When a single Cu adatom on W(110) under 3% of biaxial tension is calculated with RPBE (remark: the same calculation in r2SCAN+rVV10 missed its lab check on metal adatoms), the ΔE_ads from the free atom (negative = exothermic) is -3.133 eV.
When a single W adatom on Ru(0001) with In in a quarter of its top layer is calculated with r2SCAN+rVV10 (remark: this method missed its lab check on metal adatoms; the slab's magnetism may be an artefact; the added element's arrangement is assumed), the ΔE_ads from the free atom (negative = exothermic) is -6.548 eV.
We ran r2SCAN+rVV10 on a single Ru adatom on one layer of pseudomorphic Rh on Cu(111) (remark: this method missed its lab check on metal adatoms; functionals disagree on its spin; the slab's magnetism may be an artefact; the added element's arrangement is assumed) and found that its ΔE_ads from the free atom (negative = exothermic) is -4.230 eV.
We ran RPBE on a lone Ru adatom on a single pseudomorphic Ru layer supported on Mo(110) (remark: the same calculation in r2SCAN+rVV10 missed its lab check on metal adatoms; probably depends on the cell's size; the added element's arrangement is assumed) and found that its ΔE_ads from the free atom (negative = exothermic) is -4.923 eV.
We ran r2SCAN+rVV10 on a single Mo adatom on one layer of pseudomorphic Cu on Ir(111) (remark: this method missed its lab check on metal adatoms; the adatom is metastable, as it's lower once it enters or rearranges the surface; it's partly embedded in the top layer; the added element's arrangement is assumed) and found that its ΔE_ads from the free atom (negative = exothermic) is -3.390 eV.
We ran RPBE on a single Co adatom on Ta(110) with 0.25 ML In substituted into the top layer (remark: the same calculation in r2SCAN+rVV10 missed its lab check on metal adatoms; functionals disagree on its spin; the added element's arrangement is assumed) and found that its ΔE_ads from the free atom (negative = exothermic) is -4.073 eV.
When a single adsorbed zinc atom on bare (0001)-oriented theta-TaN terminated by its tantalum plane is calculated with rev-vdW-DF2 (remark: the same calculation in r2SCAN+rVV10 missed its lab check on metal adatoms), the ΔE_ads from the free atom (negative = exothermic) is -1.710 eV.
We ran r2SCAN+rVV10 on Ru/Rh(111) (single adatom, 3% biaxial tensile strain) (remark: this method missed its lab check on metal adatoms; functionals disagree on its spin; the slab's magnetism may be an artefact) and found that its ΔE_ads from the free atom (negative = exothermic) is -4.743 eV.
When a single Cu adatom on fcc Co(100) is calculated with r2SCAN+rVV10 (remark: this method missed its lab check on metal adatoms), the ΔE_ads from the free atom (negative = exothermic) is -3.336 eV.
We ran rev-vdW-DF2 on a single Mn adatom on Si(111), with one H on each top Si atom (remark: the same calculation in r2SCAN+rVV10 missed its lab check on metal adatoms; the adatom is metastable, as it's lower once it enters or rearranges the surface) and found that its ΔE_ads from the free atom (negative = exothermic) is -1.093 eV.